{"formula": "C7H12AgN5S3", "sg": "P-1", "xc": "r2SCAN+rVV10", "mean atomic volume [Å3/atom]": 10.0}
{"formula": "PaICl6", "sg": "P-1", "xc": "r2SCAN+rVV10 shifted to the HSE06 gap", "direct absorption edge (α = 1 μm⁻¹) [eV]": 3.04, "calculated absorption onset relative to the band gap [eV]": 0.22, "direct absorption edge (α = 10 μm⁻¹) [eV]": 3.29, "direct contribution to the absorption coefficient at 589 nm [per μm]": 0.00, "maximum theoretical PV efficiency for a 0.5-micrometer-thick absorber (direct absorption only) [%]": 4.1}
{"formula": "Y4Ag3Zn", "sg": "P4/mmm", "xc": "r²SCAN", "compression modulus [GPa]": 70}
{"formula": "EuHP4O12", "sg": "P-1", "xc": "r²SCAN", "compression modulus [GPa]": 33}
{"formula": "Y4SnSb2", "sg": "I-42d", "xc": "r2SCAN+rVV10", "abs(m_spin) on Y (SOC) [μ_B]": 0.24, "total spin magnetic moment with spin-orbit coupling [μB per formula unit]": 1.99}
{"formula": "ScTiTaO6", "sg": "P4_2nm", "xc": "HSE06", "calculated band-gap energy [eV]": 3.93}
{"formula": "LaCu3", "sg": "Pnma", "xc": "r²SCAN", "compression modulus [GPa]": 86}
{"formula": "La2Mn3Cu9As7", "sg": "P-6", "xc": "r²SCAN", "first-neighbor distance r(Cu–As) [Å]": 2.43, "first-neighbor distance r(Mn–As) [Å]": 2.60, "first-neighbor distance r(La–As) [Å]": 3.08}
{"formula": "Ba2Pd6CuGe", "sg": "C2/m", "xc": "r²SCAN", "plasma frequency ωp [eV]": 3.26, "root-mean-square Fermi velocity [×10⁵ m/s]": 5.23, "product of electrical resistivity ρ and carrier mean free path λ [×10⁻¹⁶ Ω m²]": 24.9, "minimum plasma frequency [eV]": 2.88, "max. plasma freq. [eV]": 3.64, "ρ0λ along the best axis [×10⁻¹⁶ Ω m²]": 19.9}
{"formula": "La2GeNbN5", "sg": "Cmc2_1", "xc": "r2SCAN shifted to the HSE06 gap", "calculated absorption onset relative to the band gap [eV]": 0.39, "direct absorption edge (α = 10 μm⁻¹) [eV]": 2.73, "direct contribution to the absorption coefficient at 589 nm [per μm]": 3.3, "maximum theoretical PV efficiency for a 0.5-micrometer-thick absorber (direct absorption only) [%]": 19.6}
{"formula": "Zr3SbS8", "sg": "R-3m", "xc": "r2SCAN+rVV10", "imaginary part of the interband dielectric function at 0.5 eV": 0.00, "imaginary part of the interband dielectric function at 0.75 eV": 0.18, "imaginary part of the interband dielectric function at 1 eV": 0.60, "imaginary part of the interband dielectric function at 1.25 eV": 1.3, "imaginary part of the interband dielectric function at 1.5 eV": 2.0, "imaginary part of the interband dielectric function at 2 eV": 5.4}
{"formula": "BaCuSi", "sg": "P2_13", "xc": "r²SCAN", "number of 5p electrons per barium atom in filled states": 6.0, "band center ε_5p − EF of occupied Ba states [eV]": -13.75, "number of 3d electrons per copper atom in filled states": 9.7, "band center ε_3d − EF of occupied Cu states [eV]": -3.45, "number of 3p electrons per silicon atom in filled states": 3.8, "band center ε_3p − EF of occupied Si states [eV]": -2.20}
{"formula": "Mg3AgAu", "sg": "Pm-3m", "xc": "r²SCAN", "density of states at the Fermi level [per eV per atom]": 0.32}
{"formula": "Sc5AuIn4", "sg": "P4/mmm", "xc": "r²SCAN", "number of 3d electrons per scandium atom in filled states": 1.9, "band center ε_3d − EF of occupied Sc states [eV]": -1.67, "number of 5d electrons per gold atom in filled states": 9.6, "band center ε_5d − EF of occupied Au states [eV]": -5.32, "number of 5s electrons per indium atom in filled states": 1.2, "band center ε_5s − EF of occupied In states [eV]": -5.93}
{"formula": "BaPd4Zn8", "sg": "I4/mmm", "xc": "r²SCAN", "ρλ along the worst axis [×10⁻¹⁶ Ω m²]": 25.5}
{"formula": "Sr3Mg2As4", "sg": "C2/m", "xc": "r2SCAN+rVV10", "average Bader volume of Sr [Å^3]": 20.0, "average Bader volume of Mg [Å^3]": 6.9, "average Bader volume of As [Å^3]": 40.6}